Simulation summary

Crystal  Case  Functional  Remark  ⁷¹Ga quadrupole coupling C_Q (eQV_zz/h) [MHz]  EFG asymmetry parameter η
amorphous InGaZnO$_4$  Ga atom (bonded to 4 O at 1.86 to 1.90 Å), quenched sample no. 5, free of defects  r2SCAN  such values missed their lab check; a learned potential made the glass  -11.7  0.62